The (10-11) surface of Ru2Pt3 (R-3m) (7.0 Å film) was studied in DFT-PBEsol, where its calculated bandgap equals 0.00 eV. Within M06, Mg2SiO4 (Cmc21) is found to have a calculated largest eigenvalue gap in the neighborhood of the Fermi level of 7.848 eV and a calculated highest occupied to lowest unoccupied eigenvalue gap of 7.848 eV. Experimentally, Mg2SiO4 (forsterite, Pnma) has a band gap of 7.8 eV. Within PET-OMat-S (machine-learned potential), AlIn2Ga3PAs5 (R3) is found to have an aggregate shear-wave velocity V$_{S}$ of 2.626 km s⁻¹ and a Debye temperature derived from elastic moduli of 296.8 K. W$_{3}$SiGe$_{5}$ (C2) was studied in DFT (r2SCAN), where its Debye temperature derived from elastic moduli equals 422.6 K. V$_{\mathrm{Co}}^{0}$ (site 2 of 3) in Co$_{3}$Ni$_{4}$Al$_{7}$ (Pm) (28-atom cell, from the pure elements) was studied in r2SCAN+rVV10, where its formation energy E$_{f}$ equals 0.96 eV. Within WC, the (11$\bar{2}$0) face of MgZn$_{2}$P$_{2}$ (P$\bar{3}$m1) (3.9 Å film) (remark: doubtful: it includes the strain energy of another functional's geometry) is found to have a surface energy per unit area of 0.77 J/m2. The (001) face of TaPt$_{2}$ (I4/mmm) (16.8 Å film) was studied in DFT (LDA), where its density of states N(E) averaged over approximately E$_{F}$ ± 0.2 eV equals 0.515 states/eV per atom. Within DFT (r2SCAN), Al$_{\mathrm{Si}}^{0}$ in NaAlSi (P4/nmm) (24-atom cell, from the pure elements) (remark: doubtful) is found to have a formation energy E$_{f}$ of 0.84 eV.